When an Ag-on-Si substitution (AgSi) in β-cristobalite SiO<sub>2</sub> (#122) (1 in 8) is calculated with LAK, the net spin moment of the cell is 3 μB and the largest spin moment on one atom is 0.809 μB.
We ran GGA-PBEsol on Ge<sub>5</sub>Si<sub>2</sub>C<sub>5</sub> (#6) and found that its volume is 13.2 Å³ per atom.
We ran GGA-PBE on a (0 1 0) slab of β-ZrSi (#63) (10.0 Å film) and found that its work function is 3.22 eV.
We ran GGA-PBE on a neutral W vacancy (VW) in a sheet of WTe<sub>2</sub> (36-atom cell) and found that its work function is 4.37 eV.
When a neutral Ti vacancy (VTi) in TiSnSe<sub>4</sub> (#164) (24-atom cell) is calculated with LDA, the density of states within about 0.4 eV of the Fermi level is 0.321 states/eV per atom.
When a 2D form of GaS (#160) (3 layers) is calculated with HSE06@PBE, the ionization energy is 6.24 eV. In experiments on GaS (P63/mmc), the ionisation energy is 6.5 eV.
When a (1 0 0) slab of GaAl<sub>5</sub> (#12) (12.1 Å film) is calculated with r²SCAN, the work function is 4.30 eV.
When a neutral In vacancy (VIn) (site 2 of 2) in In<sub>2</sub>AlSb<sub>3</sub> (#156) (24-atom cell) is calculated with GGA-PBEsol, the mean outward shift of the defect site's first shell of neighbours is -0.428 Å and the largest shift of a host atom is 0.458 Å.
When a P-on-Si substitution (PSi) (site 3 of 4) in ordered Sn<sub>0.2</sub>Si<sub>0.8</sub>C (#160) (1 in 16) is calculated with PET-OMat-S (machine-learned potential), the substitution energy is 0.87 eV.
We ran AM05 on the (100) surface of FeTa2O6 (P42/mnm) (9.6 Å film) and found that its magnetic moment is 0.44 μB per atom.
When a (1 1 0) slab of LiNiAl<sub>2</sub> (#225) (4.2 Å film) is calculated with GGA-PBE, the surface energy is 1.08 J/m².
When MgZnSnO<sub>4</sub> (#74) is calculated with GGA-PBEsol (remark: doubtful), the hole mass (harmonic mean over directions) is 2.170 m_e.